First-principles data

Task: estimate the r²SCAN result for Cl on an interstitial site at the Shockley partial with a 30° angle between Burgers vector and dislocation line in cubic Si (Fd3̄m) (Burgers vector 1/6⟨112⟩, line along ⟨110⟩, glide plane (111), core structure: glide set, with its core atoms paired along the line, one defect per 15.4 Å of line).
Answer: nearest-neighbor distance of Cl at the dislocation core, charge state -1 2.56 Å, q_Löwdin(Cl) at the dislocation core, defect charge q = -1 -0.33 e, distance of the lowest-energy site from the dislocation core centre, charge state -1 0.1 Å and Voronoi excess volume, before segregation, of its most favourable core site at charge -1 3.2 %

Q: What does RPBE//r²SCAN+rVV10 give for the reaction H(g) → H(surface) on H/Al(100) with 6.3 H atoms nm⁻² adsorbed on the originally clean surface (1.27 nm² cell) (remark: r2SCAN+rVV10 missed its lab check)?
A: The mean energy of reaction for building up this coverage from zero is -2.14 eV.

Task: estimate the HSE06-D3(BJ)//r²SCAN+rVV10 with a ωB97M-V cluster correction result for the etch step (*O)2Si(OH)2 + H2O(g) → (*O)Si(OH)3 + *OH (H2O breaking the Si-O back bond; once the site has reacted with 1 H2O) on amorphous SiO2 with 4.1 OH per nm² (at the Si that starts bonded to O at 1.62, O at 1.63, O at 1.63 and O at 1.64 Å, whose 1.63 Å bond breaks, 1.45 nm² cell) (remark: not checked against measurements; one patch of a glass that a learned potential made; one site of one small amorphous model; the surface is metastable, as it has a lower form).
Answer: pre-reaction adsorption energy (negative = favorable) -0.72 eV and product energy relative to the separated reactants -0.41 eV

Task: estimate the r²SCAN+rVV10 result for polar o-Hf₀.₅Zr₀.₅O₂ with 6.25% of the cations replaced by Sc and 1.56% of the O sites left vacant as compensation ((111) film at 0% biaxial strain, one quasi-random Hf15Zr15Sc2O63 cell, uniform polarization reversal through the tetragonal structure) (remark: not checked against measurements).
Answer: energy barrier for polarization reversal 48.3 meV per formula unit, total energy change on polarization reversal with the dopant configuration frozen 6.3 meV per formula unit, c-axis spontaneous polarization, half the polarization change on switching 50.1 μC/cm2 and out-of-plane spontaneous polarization 29.1 μC/cm2